The boron–vacancy complex (BGa–VGa) in zinc-blende gallium monoarsenide (charge -2, spin 1/2, about Cs symmetry, nucleus: Ga with 4 As at 2.44 to 2.50 Å, 2.5 Å from the atom with the most spin, mean of 2 alike) was studied in DFT-HSE06 (remark: the isotropic part lacks core polarization), where its isotropic ⁶⁹Ga hyperfine coupling a equals -44.2 MHz and its axial ⁶⁹Ga hyperfine coupling b (A∥ = a + 2b) equals 3.71 MHz.
S on O's site next to Zn on Ga's site in β-Ga2O3 in C2/m (charge 0, spin 1/2, on the Ga site with 4 O at a mean 1.84 Å and the O site with 3 Ga at a mean 1.91 Å, about Cs symmetry, nucleus: Ga with 5 O at 1.94 to 2.12 Å and 1 S at 2.32 Å, 2.32 Å from the atom with the most spin, mean of 2 alike) was studied in DFT-HSE06 (remark: this charge is never the stable one; the isotropic part lacks core polarization), where its isotropic ⁶⁹Ga hyperfine coupling a equals -50.4 MHz and its axial ⁶⁹Ga hyperfine coupling b (A∥ = a + 2b) equals -0.71 MHz.
A silver substitutional on gallium (AgGa) in hexagonal gallium mononitride (charge 0, spin 1, about Cs symmetry, nucleus: Ga with 4 N at 1.92 to 1.95 Å, 3.85 Å from the atom with the most spin, mean of 2 alike) was studied in DD-PBE0 on HSE06 geometries (remark: the isotropic part lacks core polarization), where its isotropic ⁶⁹Ga hyperfine coupling a equals -9.12 MHz and its axial ⁶⁹Ga hyperfine coupling b (A∥ = a + 2b) equals 1.18 MHz.
An osmium substitutional on gallium (OsGa) in cubic gallium monophosphide (charge 0, spin 1/2, about C3v symmetry, nucleus: Ga with 4 P at 2.36 to 2.37 Å, 3.93 Å from the atom with the most spin, mean of 3 alike) was studied in r2SCAN on HSE06 geometries (remark: the isotropic part lacks core polarization; in a test radical the isotropic part was over 25% off the all-electron value), where its isotropic ⁶⁹Ga hyperfine coupling a equals 209 MHz and its axial ⁶⁹Ga hyperfine coupling b (A∥ = a + 2b) equals 9.69 MHz.